DFT results

We ran r2SCAN meta-GGA on monoclinic Rh4Al13 [C2/m] and found that its crystal density is 4.82 g/cm3, its decomposition energy ΔEd (compound minus competing phases) is 10 meV/atom, its cohesive energy is 4.68 eV atom⁻¹ and its D(EF) is 0.25 per eV per atom.
When the (010) surface of CsGaS2-mC16 [C2/c] is calculated with r2SCAN meta-GGA, the ionisation energy is 4.91 eV.
We ran r2SCANh on rhombohedral Ca12Bi7Ge12SbO48 [R-3] and found that its computed minimum direct energy gap is 3.45 eV, its computed band gap with SOC is 3.02 eV and its crystal density is 5.68 g/cm3.
When orthorhombic Sc6GaS4 [Cmcm] is calculated with r2SCAN+rVV10, the enthalpy of formation is -1.74 eV atom⁻¹.
When Hf4Rh5Ir [Cmmm] is calculated with r2SCAN meta-GGA, the shear elastic modulus is 45 GPa and the Young's modulus is 125 GPa.
When the (110) cubic ordered Mg0.75Zn0.25Te surface [P-43m] (atoms: as cut) is calculated with band alignment in G0W0 (on r2SCAN's bands) (remark: from the mean of two faces 0.4 eV apart), the IP (G0W0) is 6.26 eV and the G0W0 electron affinity is 2.77 eV.
We ran r2SCAN meta-GGA on tetragonal SmCuSb2 [P4/nmm] and found that its enthalpy of formation is -0.76 eV atom⁻¹.
When orthorhombic BaO3 [Aea2] is calculated with HSE06 hybrid DFT, the HSE06 conduction-band complexity factor is 0.9, the HSE06 electron effective mass along the lightest direction is 1.04 m_e, the effective mass m* of electrons along the axis of largest mass from the HSE06 hybrid functional is 1.52 m_e, the smallest HSE06 direct gap between the first and second conduction bands near the band edge is 0.32 eV, the assured n-type complexity factor calculated with the HSE06 hybrid functional is 0.9 and the assured m*_DOS,e (HSE06) is 1.16 m_e.